crystal, symmetry, case, functional, N(E) within ~0.4 eV of EF [states/eV per atom]
YbRh2Si2, I4/mmm, "neutral Si-on-Rh antisite, 25-atom cell", PBEsol, 2.452